DFT-r2SCAN predicts that Co₃PdNi₂ [P3m1] has a cell length a of 2.540 Å, a unit-cell edge length c of 12.35 Å, a density ρ of 9.638 g/cm³, a mean NN distance of 2.466 Å and a separation of the closest pair of atoms of 2.429 Å.

DFT-r2SCAN predicts that ScZr₃O [Pm-3m] has a cell length a of 4.554 Å, a density ρ of 5.885 g/cm³, a mean NN distance of 2.465 Å and an average distance from O to its 6 nearest neighbors of 2.277 Å.

DFT-r2SCAN predicts that Na substituting for In in In2S3 [R-3c] (1 in 12) has a cell length a of 6.597 Å, a unit-cell edge length c of 17.99 Å, a mean distance between the dopant and its 6 nearest neighbours of 2.805 Å and a change in average atomic volume of 1.253 %.

DFT-r2SCAN predicts that GaAl₄N₅ [I4/m] has a cell length a of 6.449 Å and a unit-cell edge length c of 4.074 Å.